First-principles data

wurtzite aluminum nitride (P6$_3$mc, #186), silicon-for-aluminum substitution complexed with a hafnium-for-aluminum substitution, charge +1, spin 1/2, about C1 symmetry, nucleus: N with 1 Si at 1.73 Å, 2 Al at 1.92 to 1.94 Å and 1 Hf at 2.13 Å, 2.13 Å from the atom with the most spin | DD-PBE0 on HSE06 geometries (remark: sensitive to the k-mesh) | isotropic ¹⁴N hfcc 10.3 MHz | ¹⁴N anisotropic hyperfine constant b (A∥ = a + 2b) 1.37 MHz | ¹⁴N nuclear quadrupole coupling constant -1.11 MHz | N↑ − N↓ in the atom's Voronoi cell 0.060 electrons
hexagonal gallium nitride, vacant nitrogen site complexed with an indium-for-gallium substitution, charge 0, spin 1/2, about Cs symmetry, nucleus: N with 4 Ga at 1.94 to 1.95 Å, 5.05 Å from the atom with the most spin, mean of 2 alike | DD-PBE0 on HSE06 geometries | isotropic ¹⁴N hfcc 21.1 MHz | ¹⁴N anisotropic hyperfine constant b (A∥ = a + 2b) 1.87 MHz | ¹⁴N nuclear quadrupole coupling constant 0.19 MHz | N↑ − N↓ in the atom's Voronoi cell 0.043 electrons